Computed values

Q: What does r²SCAN give for monoclinic VZnTeO$_{6}$ (C2/c)?
A: The valence band effective density of states N$_{v}$ at room temperature is 6.4e+20 cm^-3, the splitting between the top valence band and the next same-spin band is 0.00 eV and the energy spacing ΔE between the α- and β-spin valence-band tops is 1.51 eV.

Q: What does r²SCAN+U give for monoclinic Ti$_{2}$CoO$_{5}$ (C2/c)?
A: The energy above the ground-state hull is 25 meV/atom and the D$_{calc}$ is 4.58 g cm⁻³.

Q: What does r²SCAN give for monoclinic ZnIrLa$_{2}$ (P2$_{1}$/m)?
A: The spectral position of the reflectivity minimum is 480 nm and the reflectance at the dip is 43 %.

Task: estimate the r²SCAN+rVV10 result for Tl2RaO2 (R-3m).
Answer: formation energy -1.44 eV/atom

Q: What does r²SCAN give for tetragonal Ga$_{6}$Ir$_{4}$Ca (I$\bar{4}$2m)?
A: The (ρλ)_max (worst transport axis) is 28.9 ×10⁻¹⁶ Ω m².

Task: estimate the r²SCAN result for rhombohedral Zn$_{15}$Ni$_{2}$Ca$_{2}$ (R$\bar{3}$m).
Answer: spectral extent of optical hyperbolicity 0.00 eV and average interband ε₂ between 800 and 2500 nm 64

Q: What does r²SCAN give for tetragonal Ga$_{3}$CoCa (I4mm)?
A: The ω$_{p}$ is 3.53 eV, the rms electron group velocity at E$_{F}$ is 3.84 ×10⁵ m/s, the λ × ρ$_{0}$ is 16.5 ×10⁻¹⁶ Ω m², the smallest intraband plasma frequency is 3.03 eV, the Drude plasma energy (maximum over directions) is 3.75 eV and the ρ$_{0λ}$ along the best axis is 14.6 ×10⁻¹⁶ Ω m².

Q: What does r²SCAN give for rhombohedral Al$_{7}$Au$_{2}$Ca$_{3}$ (R$\bar{3}$m)?
A: The first-neighbor distance r(Au–Al) is 2.65 angstrom, the first-neighbor distance r(Al–Al) is 2.76 angstrom, the first-neighbor distance r(Ca–Au) is 3.24 angstrom and the first-neighbor distance r(Ca–Al) is 3.27 angstrom.

Task: estimate the r²SCAN result for tetragonal Pd$_{4}$La$_{2}$As$_{3}$Te (P$\bar{4}$m2).
Answer: La 5d orbital occupancy per atom 2.0, mean energy of the filled lanthanum 5d states measured from the Fermi level -2.77 eV, La 4f orbital occupancy per atom 0.2, mean energy of the filled lanthanum 4f states measured from the Fermi level -1.86 eV, Pd 4d orbital occupancy per atom 9.2 and mean energy of the filled palladium 4d states measured from the Fermi level -3.52 eV

Q: What does HSE06 give for monoclinic PdAgO$_{2}$ (C2/m)?
A: The theoretical bandgap energy is 1.39 eV.

Task: estimate the r²SCAN result for TiCrFeGa (F-43m).
Answer: site-averaged Cr spin moment (incl. induced contributions) 2.99 μ_B

Q: What does r²SCAN+rVV10 give for Pd2PtSe6 (C2/m)?
A: The interband part of Im ε(ω) at a photon energy of 0.5 eV is 2.4, the interband part of Im ε(ω) at a photon energy of 0.75 eV is 7.5, the interband part of Im ε(ω) at a photon energy of 1 eV is 9.9, the interband part of Im ε(ω) at a photon energy of 1.25 eV is 25, the interband part of Im ε(ω) at a photon energy of 1.5 eV is 23 and the interband part of Im ε(ω) at a photon energy of 2 eV is 23.

Q: What does r²SCAN give for monoclinic Ag$_{3}$GeSe$_{2}$S$_{2}$ (C2)?
A: The average interband ε₂ between 800 and 2500 nm is 6.6.

Task: estimate the r²SCAN result for orthorhombic ZnPd$_{2}$Ti (Pmmn).
Answer: CIE 1976 lightness 78, a* coordinate in CIELAB color space 1, b* (CIELAB color) 6 and colour coordinate C* (CIELAB) 6

Task: estimate the r²SCAN result for cubic InZn$_{3}$K$_{4}$F$_{12}$ (Im$\bar{3}$m).
Answer: formation energy -2.73 eV/atom

Q: What does r²SCAN+U give for NiTa2Te2O10 (P-1)?
A: The average net Bader charge per Ni atom is 1.42 e, the average net Bader charge per Ta atom is 2.98 e, the average net Bader charge per Te atom is 2.48 e and the average net Bader charge per O atom is -1.23 e.

Q: What does r²SCAN give for Hf3Ni2CuZn3 (P-62m)?
A: The electric field gradient V$_{zz}$ at Hf is 12.1 ×10²¹ V/m², the Hf quadrupolar asymmetry parameter η$_{Q}$ is 0.11, the Hf quadrupolar coupling constant C$_{Q}$ (absolute value) is 986 MHz, the highest Hf NQR frequency is 211 MHz, the electric field gradient V$_{zz}$ at Ni is 6.88 ×10²¹ V/m² and the Ni quadrupolar asymmetry parameter η$_{Q}$ is 0.00.

Task: estimate the r²SCAN+rVV10 shifted to the HSE06 gap result for monoclinic RuCs$_{2}$I$_{2}$F$_{4}$ (C2/m).
Answer: refractive index in the long-wavelength limit 1.95, ε$_{∞}$ 3.81, 589 nm refractive index 1.98, long-wavelength birefringence 0.577, Δn(589 nm) 0.806 and photon energy hν at the 1 per micron onset of direct absorption 1.79 eV

Q: What does r²SCAN+U shifted to the HSE06 gap give for triclinic NiSbF$_{5}$ (P$\bar{1}$)?
A: The refractive index in the long-wavelength limit is 1.65, the ε$_{∞}$ is 2.71, the 589 nm refractive index is 1.67, the long-wavelength birefringence is 0.104, the Δn(589 nm) is 0.111 and the Abbe no. is 40.

Task: estimate the r²SCAN+U result for triclinic V$_{2}$NiO$_{6}$.
Answer: conduction-band effective mass 4.40 m₀

Q: What does r²SCAN give for Y2NiAl4Ge2 (I4/mmm)?
A: The real part ε$_{1}$ of the complex permittivity for 633 nm light is 5.2 and the optical dielectric constant (imaginary part, 633 nm) is 18.

Q: What does r²SCAN+rVV10 shifted to the HSE06 gap give for rhombohedral UHTe$_{2}$ (R3m)?
A: The RI at 589 nm (polarization ⊥ c) is 3.69 and the refractive index along the c axis at 589 nm is 3.86.

Task: estimate the r²SCAN+rVV10 result for triclinic C$_{8}$H$_{7}$N$_{3}$O$_{3}$S (P$\bar{1}$).
Answer: first-neighbor distance r(C–H) 1.08 angstrom, first-neighbor distance r(C–O) 1.22 angstrom, first-neighbor distance r(C–N) 1.31 angstrom, first-neighbor distance r(C–C) 1.35 angstrom, first-neighbor distance r(N–N) 1.36 angstrom and first-neighbor distance r(C–S) 1.72 angstrom

Q: What does r²SCAN give for BaIr2B2 (I4/mmm)?
A: The formation energy is -0.60 eV/atom.